{"formula": "Co2IrSc4", "sg": "R-3m, rhombohedral", "case": "aluminum on the cobalt site, 1 out of 8", "xc": "r2SCAN+rVV10", "ΔE_sub [eV]": -0.60}
{"formula": "Al2BP2As", "sg": "P3m1", "xc": "DFT (LDA)", "me* [m0]": 0.34}
{"formula": "ordered Hf0.5Ti0.5CuGe2", "sg": "P4mm, tetragonal", "case": "neutral copper on the titanium site, 32 atoms/cell", "xc": "r2SCAN+SOC", "mean density of states in a window of roughly ±0.4 eV centred on EF [states/eV per atom]": 0.361}
{"formula": "BaAg", "sg": "Pnma", "case": "(010) surface, 7.3 Å film", "xc": "SOGGA", "workfunction [eV]": 2.51}
{"formula": "In2Ga5P4As3", "sg": "Cm", "case": "neutral In vacancy (site 1 of 2), 28-atom cell", "xc": "r2SCAN+D4", "calculated maximum bandgap in the neighbourhood of the Fermi energy [eV]": 1.125, "calculated gap between the highest occupied and lowest unoccupied levels [eV]": 0.000}
{"formula": "Ag2Au7", "sg": "P-31m, trigonal", "xc": "DFT-r2SCAN", "mean density of states in a window of roughly ±0.2 eV centred on EF [states/eV per atom]": 0.250}
{"formula": "Se2F", "sg": "P1", "xc": "DFT (LDA)", "remark": "doubtful: it includes the strain energy of another functional's geometry", "enthalpy of formation [eV atom⁻¹]": -0.69}
{"formula": "GaIr2SiSr2", "sg": "P4mm, tetragonal", "case": "neutral iridium vacancy defect, 24 atoms/cell", "xc": "DFT-r2SCAN", "mean radial displacement of the defect's first coordination shell (positive outward) [Å]": -0.208, "max. displacement of host atoms [Å]": 0.301}